## amorphous BaO/GaN heterojunction
r²SCAN with hybrid band edges results
remark: a learned potential made the glass; this method failed a lab check: barrier for electrons
electron barrier height: 0.654 eV

## α-CaF2(111) contacted by cementite-type Cr3C(010)
r²SCAN+rVV10 with HSE06 band edges results
remark: this method failed a lab check: a barrier's change between two metals on one substrate
barrier height ΦBn: 2.51 eV
barrier height ΦBp: 6.99 eV

## palmierite-type Ba3P2O8(0001) contacted by hexagonal C(0001)
r²SCAN+rVV10 with HSE06 band edges results
remark: this method failed a lab check: a barrier's change between two metals on one substrate
barrier height ΦBn: 5.87 eV
barrier height ΦBp: 1.19 eV

## hexagonal AlN(11-20) contacted by tetragonal CoSn2(101), lattice match 4
r²SCAN+rVV10 with HSE06 band edges results
remark: this method failed a lab check: a barrier's change between two metals on one substrate
barrier height ΦBn: 2.55 eV
barrier height ΦBp: 3.09 eV